Computed values

1. IrLi3O4 (Cmmm): r²SCAN atomic volume 9.0 A^3/atom
2. CuGaNi2 (Fm-3m): r²SCAN ρ 9.19 g/cc, ΔE vs. competing phases 15 meV/atom, cohesive energy per atom 4.25 eV atom⁻¹, N(E_F) 0.60 per eV per atom
3. CuEuNi4 (P63/mmc): r²SCAN max. atomic moment 6.62 μ_B, J_s 0.73 T, unsigned degree of spin polarisation at E_F 78 %
4. scandium oxide hydroxide (Pmn21): PBE0 calculated band gap 7.08 eV
5. double perovskite Gd2O6TiZn: r²SCAN net magnetic moment μ 0.00 Bohr magnetons per atom
6. NaHgCl3 (Pnma): r²SCAN+rVV10 net magnetic moment μ 0.00 Bohr magnetons per atom
7. double perovskite MgO6ReSr2: PBE heat of formation -2.47 eV atom⁻¹
8. Cs2MnO3 (I212121): r²SCAN+U ρ 5.24 g/cc